DFT results

CaMg₂Ge₂ (I4/mmm); PBEsol; formation energy from the elements -0.44 eV per atom
zirconium(II) iodide (ZrI₂) (R3m); MN12-SX; calculated band-gap energy 0.82 eV; vs measured: ZrI2 (α (β-MoTe2 type), P21/m): band gap 0.1 eV (approximate, electrical)
Fe₅Co₃PtNi (P4mm); PBEsol; lattice parameter a 2.687 Å; length of lattice vector c 15.85 Å; mass density 10.30 g/cm3; mean NN distance 2.442 Å; shortest bond length from Pt to its first coordination sphere 2.659 Å; distance from platinum to the furthest atom in its first coordination sphere 2.687 Å
Mn₂Ti₃GaS₈ (R-3m), fixed Mn₂Cr₃GaS₈ cell; PBEsol; mean NN distance 2.321 Å; mean distance between the titanium site and the 6 closest atoms 2.433 Å
AlSF (P-1); DD-RSH-CAM; calculated band-gap energy 6.09 eV
Ti8C2N3 (C2/m); r2SCAN; shortest bond length from N to its first coordination sphere 2.077 Å; distance from nitrogen to the furthest atom in its first coordination sphere 2.110 Å
Ta₄TiCrFe₂ (P4/mmm), fixed Ta₄TiNbFe₂ cell; PBEsol (remark: doubtful); E_MCA (positive: easy axis, negative: easy plane) -0.020 meV per atom; uniaxial magnetocrystalline anisotropy constant K_u (positive for easy axis) -0.206 MJ/m³
CoPtPd2 (I-4m2), on the lattice of CoPtNi2; r2SCAN; mean NN distance 2.565 Å; mean distance between the palladium site and the 12 closest atoms 2.567 Å